Simulation summary

- TaSi2 [P6222], Si on Ta's site at the stacking fault on (0001), with a shift of 1/6[2-1-10]: RPBE on r2SCAN geometries (remark: not checked against measurements; a lower structure may be missing) segregation energy (on the site nearest the fault plane, negative if bound) -0.041 eV
- ZnSe [F-43m], calcium on a zinc site at a coherent twin boundary (CTB) on (111), rotation-type twin, total supercell charge 0: HSE06 on r2SCAN geometries (remark: not checked against measurements) segregation energy (on the site nearest the fault plane, negative if bound) -0.028 eV, segregation energy (on the lowest site near the fault, negative if bound) -0.058 eV
- TiSi2 [Fddd], Ga on Si's site at the stacking fault on (001), with a shift of 1/4[110], axes b < a < c: r2SCAN (remark: not checked against measurements) segregation energy (on the site nearest the fault plane, negative if bound) 0.007 eV, segregation energy (on the lowest site near the fault, negative if bound) -0.023 eV
- GaSb [F-43m], Ga-site In at the (111) ISF, charge state 0: PBEsol on r2SCAN geometries (remark: not checked against measurements) segregation energy (on the site nearest the fault plane, negative if bound) -0.029 eV
- Ru in place of one Al atom 2.1 Å below the Al/Co-terminated CoAl(110) surface: BEEF-vdW on rescaled rev-vdW-DF2 geometries (remark: the same calculation in rev-vdW-DF2 missed its lab check on pure metals; magnetic, but relaxed without spin; reference state: magnetic, but relaxed without spin) segregation energy (from the like site 4.1 Å deep, negative if this site is favored) -0.40 eV
- Ru [P63/mmc], arsenic on a ruthenium site at a coherent twin boundary (CTB) on (10-12): RPBE on r2SCAN geometries (remark: not checked against measurements; the reference site may not be converged) segregation energy (on the tighter site in the fault plane, negative if bound) -0.972 eV
- Ge [Fd-3m], B on Ge's site at the intrinsic stacking fault on (111), charge -1: HSE06 on r2SCAN geometries (VASP) (remark: not checked against measurements) segregation energy (on the site nearest the fault plane, negative if bound) 0.074 eV, segregation energy (on the lowest site near the fault, negative if bound) 0.014 eV
- Al [Fm-3m], tin on the aluminum sublattice at the γus configuration for (111) slip by 1/6[11-2]: r2SCAN (remark: not checked against measurements) segregation energy (on the site nearest the fault plane, negative if bound) -0.144 eV, change in the fault energy per 1% of sites (estimated for a dilute random solution) -7.9 mJ/m²
- Si [Fd-3m], interstitial Ar at the intrinsic stacking fault on (111), charge 0: PBEsol on rescaled r2SCAN geometries (VASP) (remark: not checked against measurements) segregation energy (on the lowest site in the fault, negative if bound) -1.571 eV
- NiAl [Pm-3m], Cr on Al's site at the antiphase boundary on (110), with a shift of 1/2[1-11], after sliding sideways from the ideal structure: PBEsol on r2SCAN geometries (remark: not checked against measurements) segregation energy (on the site nearest the fault plane, negative if bound) -0.094 eV
- InN [P63mc], C on N's site at the I2 stacking fault on (0001), charge -1: r2SCAN (remark: not checked against measurements) segregation energy (on the site nearest the fault plane, negative if bound, from the side of the polar fault on which the guest's energy is lower) 0.060 eV, segregation energy (on the lowest site near the fault, negative if bound, from the side of the polar fault on which the guest's energy is lower) -0.017 eV
- Zr [P63/mmc], Y replacing Zr at the I2 fault, (0001) plane,: RPBE on r2SCAN geometries (remark: not checked against measurements) segregation energy (on the site nearest the fault plane, negative if bound) 0.057 eV, segregation energy (on the lowest site near the fault, negative if bound) 0.031 eV
- Ta [Im-3m], osmium on a tantalum site at a coherent twin boundary (CTB) on (112), translated along the interface relative to the ideal geometry: RPBE on r2SCAN geometries (remark: not checked against measurements) segregation energy (on the site nearest the fault plane, negative if bound) 0.284 eV, segregation energy (on the lowest site near the fault, negative if bound) 0.105 eV
- AlN [P63mc], Ge on Al's site at the inversion domain boundary of the type IDB* on (10-10), charge +1: PBEsol on r2SCAN geometries (remark: not checked against measurements) segregation energy (on the site nearest the fault plane, negative if bound) 0.103 eV, segregation energy (on the lowest site near the fault, negative if bound) -0.016 eV
- SiC [P63mc], As on C's site at the triple Shockley stacking fault (5,3) on (0001), 4H polytype, Zhdanov numbers counted towards the Si face, charge +1: r2SCAN (VASP) (remark: not checked against measurements; uncertain by about 0.01 eV from the potential step across the fault) segregation energy (on the site nearest the fault plane, negative if bound, from the bulk's cubic site, from the side of the polar fault on which the guest's energy is lower) 0.235 eV, segregation energy (on the lowest site near the fault, negative if bound, from the bulk's cubic site, from the side of the polar fault on which the guest's energy is lower) 0.109 eV
- W [Im-3m], V on W's site at the top of the slip by 1/2[1-11] on (110): PBEsol on r2SCAN geometries (remark: not checked against measurements) segregation energy (on the site nearest the fault plane, negative if bound) 0.068 eV, segregation energy (on the lowest site near the fault, negative if bound) 0.024 eV
- InAs [F-43m], tin on an arsenic site at a coherent twin boundary (CTB) on (111), rotation-type twin, total supercell charge -1: HSE06 on r2SCAN geometries (remark: not checked against measurements) segregation energy (on the site nearest the fault plane, negative if bound, from the side of the polar fault on which the guest's energy is lower) 0.010 eV, segregation energy (on the lowest site near the fault, negative if bound, from the side of the polar fault on which the guest's energy is lower) 0.004 eV
- GaAs [F-43m], Sn_Ga at the (110) APB, laterally displaced from the ideal structure, net charge +1 e (e > 0): r2SCAN (VASP) (remark: not checked against measurements) segregation energy (on the site nearest the fault plane, negative if bound) -0.271 eV
- Hf [P63/mmc], Sb replacing Hf at the I2 fault, (0001) plane,: r2SCAN (remark: not checked against measurements) segregation energy (on the site nearest the fault plane, negative if bound) -0.531 eV
- Pt [Fm-3m], Pt-site Sc at the (111) ISF: RPBE on r2SCAN geometries (remark: not checked against measurements) segregation energy (on the site nearest the fault plane, negative if bound) -0.087 eV, segregation energy (on the lowest site near the fault, negative if bound) -0.107 eV
- P in place of one Ir atom 0.6 Å below the Si-terminated IrSi(011) surface, axes b < a < c, P relaxes off the site: BEEF-vdW on rescaled rev-vdW-DF2 geometries (remark: the same calculation in rev-vdW-DF2 missed its lab check on pure metals; reference state: a whole plane shifted sideways, so it may depend on the slab's size) segregation energy (from the like site 3.5 Å deep, negative if this site is favored) -1.05 eV
- Rh [Fm-3m], vanadium on the rhodium sublattice at the γus configuration for (111) slip by 1/6[11-2]: r2SCAN (remark: not checked against measurements) segregation energy (on the site nearest the fault plane, negative if bound) 0.075 eV, segregation energy (on the lowest site near the fault, negative if bound) -0.130 eV, change in the fault energy per 1% of sites (estimated for a dilute random solution) -2.7 mJ/m²
- IrAl [Pm-3m], Cu on Al's site at the antiphase boundary on (110), with a shift of 1/2[1-11], after sliding sideways from the ideal structure: RPBE on r2SCAN geometries (remark: not checked against measurements; the reference site may not be converged) segregation energy (on the site nearest the fault plane, negative if bound) 0.678 eV, segregation energy (on the lowest site near the fault, negative if bound) 0.356 eV
- Nb [Im-3m], Sn on Nb's site at the top of the slip by 1/2[1-11] on (110): PBEsol on r2SCAN geometries (remark: not checked against measurements) segregation energy (on the site nearest the fault plane, negative if bound) 0.018 eV